{"formula": "Ti4Co7Ge6", "sg": "Im-3m", "case": "neutral Co vacancy (4-fold site), 34-atom cell, from the pure elements", "xc": "MS1", "remark": "doubtful: it includes the strain energy of another functional's geometry", "ΔEf [eV]": 1.69}
{"formula": "Si4CGe3", "sg": "C2", "case": "neutral C interstitial, 64-atom cell, from the pure elements", "xc": "PET-OMat-S+D3(BJ) (machine-learned potential)", "ΔEf [eV]": 2.76}
{"formula": "Pd2Ge", "sg": "I4/mmm", "case": "neutral V_Ge, Pd-rich case, periodic cell with 24 atoms", "xc": "PET-MAD-S 1.6 (machine-learned potential)", "remark": "doubtful: it relaxed to a cell whose proportions differ from the given one's by over 8%", "ΔEf [eV]": 0.28}
{"formula": "Pb3Sn2Se4Te", "sg": "Cm", "case": "neutral V_Pb (site 3 of 3), pure-element reservoirs, 30-atom supercell", "xc": "PET-MAD-S 1.6 (machine-learned potential)", "ΔEf [eV]": 1.12}
{"formula": "In5Al2N2P5", "sg": "Imm2", "case": "neutral H_i, pure-element reservoirs, 28-atom supercell", "xc": "LDA", "remark": "doubtful: it includes the strain energy of another functional's geometry", "ΔEf [eV]": 1.10}
{"formula": "Pd6Au5In", "sg": "Immm", "case": "neutral V_Pd (next to 7 Au, 1 In and 4 Pd), pure-element reservoirs, 36-atom supercell", "xc": "r2SCAN", "ΔEf [eV]": 1.00}
{"formula": "SrZn2F6", "sg": "C2/m", "case": "neutral Cu interstitial, 36-atom cell, from the pure elements", "xc": "MACE-MPA-0 (machine-learned potential)", "remark": "doubtful", "ΔEf [eV]": 2.40}
{"formula": "Ca2AgZn4Ge3", "sg": "P-4m2", "case": "neutral Ag_Zn (site 3 of 3), pure-element reservoirs, 30-atom supercell", "xc": "HSE06", "remark": "doubtful: it includes the strain energy of another functional's geometry", "ΔEf [eV]": 0.41}
{"formula": "AgIn2", "sg": "Fm-3m", "case": "neutral O_i, Ag-rich case, periodic cell with 24 atoms", "xc": "r2SCAN+rVV10", "remark": "doubtful", "ΔEf [eV]": -1.13}
{"formula": "Ag9In2Ga", "sg": "P4/mmm", "case": "neutral He_i, pure-element reservoirs, 24-atom supercell", "xc": "MS0", "remark": "doubtful: it includes the strain energy of another functional's geometry", "ΔEf [eV]": 2.77}
{"formula": "ScPd12Sn3", "sg": "P4/mmm", "case": "neutral Sn vacancy (site 1 of 2), 32-atom cell, from the pure elements", "xc": "MACE-MPA-0 (machine-learned potential)", "ΔEf [eV]": 3.25}
{"formula": "ScNi4Cu", "sg": "F-43m", "case": "neutral Sc vacancy, 24-atom cell, from the pure elements", "xc": "r2SCAN", "ΔEf [eV]": 4.97}
{"formula": "TaAu2Cu", "sg": "P4/mmm", "case": "neutral O_i, pure-element reservoirs, 32-atom supercell", "xc": "HSE06", "remark": "doubtful: it includes the strain energy of another functional's geometry", "ΔEf [eV]": -1.65}
{"formula": "Cd4Hg2SeTe5", "sg": "P3m1", "case": "neutral Te vacancy (site 1 of 5), 36-atom cell, from the pure elements", "xc": "HSE06", "ΔEf [eV]": 1.50}
{"formula": "MnFeBr4", "sg": "R-3m", "case": "neutral H_i, pure-element reservoirs, 24-atom supercell", "xc": "r2SCAN", "remark": "doubtful: it includes the strain energy of another functional's geometry", "ΔEf [eV]": 1.19}
{"formula": "YIn3", "sg": "C2/m", "case": "neutral In_Y (site 2 of 2), In-rich case, periodic cell with 36 atoms", "xc": "GAM", "remark": "doubtful: it includes the strain energy of another functional's geometry", "ΔEf [eV]": 0.53}
{"formula": "Y5Bi4Te", "sg": "I4/m", "case": "neutral Y_Bi, pure-element reservoirs, 30-atom supercell", "xc": "r2SCAN", "remark": "doubtful", "ΔEf [eV]": 5.31}
{"formula": "Ti4Pt4GeSi3", "sg": "R3m", "case": "neutral Ti vacancy (site 4 of 4), 36-atom cell, from the pure elements", "xc": "r2SCAN", "ΔEf [eV]": 4.76}
{"formula": "MgSn2", "sg": "R32", "case": "neutral V_Sn (next to 6 Mg and 6 Sn), Sn-rich case, periodic cell with 24 atoms", "xc": "PBEsol", "ΔEf [eV]": 0.57}
{"formula": "Ni3AgIn2", "sg": "P-6m2", "case": "neutral Ni vacancy, 36-atom cell, from the pure elements", "xc": "HSE06", "remark": "doubtful: it includes the strain energy of another functional's geometry", "ΔEf [eV]": 0.81}
{"formula": "HfNb3V2N6", "sg": "P3m1", "case": "neutral Vac_N (site 1 of 6), pure-element reservoirs, 48-atom supercell", "xc": "rMS-RPBEl", "remark": "doubtful: it includes the strain energy of another functional's geometry", "ΔEf [eV]": 1.98}
{"formula": "Ti4N", "sg": "Cmmm", "case": "neutral N_i, Ti-rich case, periodic cell with 30 atoms", "xc": "r2SCAN+rVV10", "ΔEf [eV]": -0.17}
{"formula": "LaAg4Zn8", "sg": "C2/m", "case": "neutral Zn_i, pure-element reservoirs, 26-atom supercell", "xc": "PBEsol", "ΔEf [eV]": -0.65}
{"formula": "Na2ScAgF6", "sg": "R3", "case": "neutral V_Na (site 2 of 2), pure-element reservoirs, 30-atom supercell", "xc": "PBEsol", "ΔEf [eV]": 4.40}
{"formula": "Sr5Au2Sn5", "sg": "C2/m", "case": "neutral Sr_Sn (8-fold site), pure-element reservoirs, 36-atom supercell", "xc": "SOGGA11", "remark": "doubtful: it includes the strain energy of another functional's geometry", "ΔEf [eV]": 1.77}
{"formula": "ScPtPdZn", "sg": "I-4m2", "case": "neutral Pd_Sc, pure-element reservoirs, 32-atom supercell", "xc": "SevenNet-0 (machine-learned potential)", "ΔEf [eV]": 1.85}
{"formula": "In6AlP5Sb2", "sg": "P1", "case": "neutral P_i, pure-element reservoirs, 28-atom supercell", "xc": "PBEsol", "remark": "doubtful", "ΔEf [eV]": 1.83}
{"formula": "Ba5Au2O8", "sg": "I4/mmm", "case": "neutral V_O, pure-element reservoirs, 30-atom supercell", "xc": "HSE06", "remark": "doubtful: it includes the strain energy of another functional's geometry", "ΔEf [eV]": 2.21}
{"formula": "MgMnBi2S4Cl2", "sg": "C2/m", "case": "neutral V_Bi, pure-element reservoirs, 30-atom supercell", "xc": "PBEsol", "remark": "not the ground state", "ΔEf [eV]": 1.51}
{"formula": "Ba2CuGa3Al4", "sg": "P-4m2", "case": "neutral Ba vacancy, 30-atom cell, from the pure elements", "xc": "r2SCAN", "ΔEf [eV]": 3.38}
{"formula": "ZrTi2Sn2S10", "sg": "P3m1", "case": "neutral Zr-on-Ti antisite (site 2 of 2), 45-atom cell, from the pure elements", "xc": "optB88-vdW", "remark": "doubtful: it includes the strain energy of another functional's geometry", "ΔEf [eV]": -0.94}
{"formula": "SrCaGaSi", "sg": "Amm2", "case": "neutral V_Sr, pure-element reservoirs, 28-atom supercell", "xc": "r2SCAN+SOC", "remark": "doubtful: it includes the strain energy of another functional's geometry", "ΔEf [eV]": 2.88}